Calculated properties

Task: estimate the r2SCAN+rVV10 result for C6H14N4 (C2/c).
Answer: K/μ 2.87, longitudinal elastic wave velocity (v<sub>l</sub>) 3.79 km/s, speed of sound (transverse waves) 1.85 km/s, Debye velocity 2.08 km/s, T<sub>D</sub> 308 K and κ<sub>L</sub>,min 1.0 W/(m K)

Task: estimate the r2SCAN+rVV10 result for BaPb<sub>2</sub>O<sub>2</sub>Te (P2<sub>1</sub>/m, #11).
Answer: K/μ 1.95, longitudinal elastic wave velocity (v<sub>l</sub>) 2.63 km/s, speed of sound (transverse waves) 1.45 km/s, Debye velocity 1.62 km/s, T<sub>D</sub> 162 K and κ<sub>L</sub>,min 0.35 W/(m K)

Q: What does DFT-r2SCAN give for Fe4Rh5In (P4/mmm) (remark: metallic, and in good metals electrons carry most of the heat)?
A: The K/μ is 2.33, the longitudinal elastic wave velocity (v<sub>l</sub>) is 5.58 km/s, the speed of sound (transverse waves) is 2.91 km/s, the Debye velocity is 3.26 km/s, the T<sub>D</sub> is 402 K and the κ<sub>L</sub>,min is 1.1 W/(m K).

Q: What does DFT-r2SCAN give for AgCuO<sub>2</sub> (C2/m, #12)?
A: The K/μ is 3.59, the longitudinal elastic wave velocity (v<sub>l</sub>) is 3.55 km/s, the speed of sound (transverse waves) is 1.60 km/s, the Debye velocity is 1.81 km/s, the T<sub>D</sub> is 235 K and the κ<sub>L</sub>,min is 0.72 W/(m K).

Q: What does DFT-r2SCAN give for Ca<sub>2</sub>Rh<sub>3</sub>IrGa<sub>4</sub> (P-4m2, #115) (remark: metallic, and in good metals electrons carry most of the heat)?
A: The K/μ is 3.62, the longitudinal elastic wave velocity (v<sub>l</sub>) is 4.53 km/s, the speed of sound (transverse waves) is 2.04 km/s, the Debye velocity is 2.30 km/s, the T<sub>D</sub> is 260 K and the κ<sub>L</sub>,min is 0.69 W/(m K).

Task: estimate the DFT-r2SCAN result for TiTaIrPt (I-4m2, #119) (remark: metallic, and in good metals electrons carry most of the heat).
Answer: K/μ 2.45, longitudinal elastic wave velocity (v<sub>l</sub>) 4.85 km/s, speed of sound (transverse waves) 2.49 km/s, Debye velocity 2.79 km/s, T<sub>D</sub> 333 K and κ<sub>L</sub>,min 0.88 W/(m K)

Q: What does DFT-r2SCAN give for scheelite-type ScVO<sub>4</sub> (I4<sub>1</sub>/a, #88)?
A: The K/μ is 3.31, the longitudinal elastic wave velocity (v<sub>l</sub>) is 7.59 km/s, the speed of sound (transverse waves) is 3.52 km/s, the Debye velocity is 3.97 km/s, the T<sub>D</sub> is 541 K and the κ<sub>L</sub>,min is 1.7 W/(m K).

Task: estimate the DFT-r2SCAN result for Nb<sub>3</sub>AlB<sub>8</sub> (P6/mmm, #191) (remark: metallic, and in good metals electrons carry most of the heat).
Answer: K/μ 1.51, longitudinal elastic wave velocity (v<sub>l</sub>) 8.97 km/s, speed of sound (transverse waves) 5.32 km/s, Debye velocity 5.89 km/s, T<sub>D</sub> 840 K and κ<sub>L</sub>,min 2.5 W/(m K)

Task: estimate the DFT-r2SCAN result for Ca<sub>4</sub>NF<sub>5</sub> (Immm, #71).
Answer: K/μ 1.71, longitudinal elastic wave velocity (v<sub>l</sub>) 6.56 km/s, speed of sound (transverse waves) 3.76 km/s, Debye velocity 4.18 km/s, T<sub>D</sub> 505 K and κ<sub>L</sub>,min 1.3 W/(m K)

Q: What does DFT-r2SCAN give for CrNi6Zn (P4/mmm) (remark: metallic, and in good metals electrons carry most of the heat)?
A: The K/μ is 2.07, the longitudinal elastic wave velocity (v<sub>l</sub>) is 6.00 km/s, the speed of sound (transverse waves) is 3.25 km/s, the Debye velocity is 3.63 km/s, the T<sub>D</sub> is 487 K and the κ<sub>L</sub>,min is 1.4 W/(m K).

Task: estimate the r2SCAN+U result for GaCr(BO<sub>3</sub>)<sub>2</sub> (R-3, #148).
Answer: K/μ 1.75, longitudinal elastic wave velocity (v<sub>l</sub>) 9.06 km/s, speed of sound (transverse waves) 5.15 km/s, Debye velocity 5.73 km/s, T<sub>D</sub> 832 K and κ<sub>L</sub>,min 2.6 W/(m K)

Task: estimate the r2SCAN+rVV10 result for BiTeI (P3m1, #156).
Answer: K/μ 1.74, longitudinal elastic wave velocity (v<sub>l</sub>) 2.33 km/s, speed of sound (transverse waves) 1.33 km/s, Debye velocity 1.48 km/s, T<sub>D</sub> 131 K and κ<sub>L</sub>,min 0.24 W/(m K)